Calculated properties

1. strontium cobalt oxide (SrCo2O3) in Cmmm, spins antiparallel between neighbouring (001) planes: PBE calculated band gap 0.00 eV
2. calcium copper phosphide (CaCuP) in P6_3/mmc, [0001] axis strained uniaxially by +3%: PBEsol DOS within ~0.2 eV of E_F 0.200 states/eV per atom, E_strain 4.423 meV/atom, uniaxial normal stress (compression negative) 2.431 GPa